DFT results

crystal, symmetry, case, theory, remark, result
Y2ScGaN4, Cmmm, on the lattice of Y2ScInN4, DFT-PBEsol, -, GH 69.14 GPa; polycrystalline Young's modulus (Hill) 178.8 GPa; polycrystalline Poisson's ratio ν (Hill average) 0.293; polycrystalline longitudinal sound velocity 6.561 km s⁻¹; transverse wave speed cT in a polycrystalline solid 3.550 km s⁻¹
trigonal Mg1 Pb3 Se6 Sn2, "P3m1, no. 156", uniaxially strained by +1% along [11-20], SevenNet-l3i5 (machine-learned potential), -, atomic volume 27.9 A^3/atom
MnCo3Fe2Ni2, P-4m2, -, vdW-DF-cx, not the ground state, density of states within about 0.2 eV of the Fermi energy 1.150 states/eV per atom; electron spin polarization in an energy window around EF 2.36 %; largest atomic spin magnetic moment 2.231 Bohr magnetons
monoclinic Cl5 Rb1 Zn2, "C2, no. 5", -, HSE06+BSE, -, lowest direct exciton binding energy 1.112 eV; excitation energy of the lowest-lying bright excitonic state 4.555 eV; refractive index at λ = 589 nm from the Bethe–Salpeter equation 1.795